Computed values

When 4H-SiC (initially P63mc, polymorph 2) is calculated with MEAM (force field), the energy relative to the R3m structure is 0.97 meV/atom.